DFT results

Task: estimate the r2SCAN+SOC result for the (11$\bar{2}$0) face of hexagonal AuV$_4$SiC$_2$ in P$\bar{6}$m2 (5.8 Å thick film).
Answer: calculated band gap 0.0 eV

Task: estimate the PBEsol+D3(BJ) result for substitutional cadmium in tetragonal gold in I4/mmm (1/36 substitution).
Answer: density of states within about 0.4 eV of the Fermi level 0.253 states/eV per atom

Task: estimate the MACE-MPA-0 (machine-learned potential) result for substitutional rhenium on the tantalum site in A15 AuTa$_3$ in Pm$\bar{3}$n (1/24 substitution).
Answer: substitution energy -0.1 eV

Q: What does r2SCAN+SOC give for the (110) surface of TaMo in Pmmm (11.7 Å film)?
A: The work function is 4.0 eV.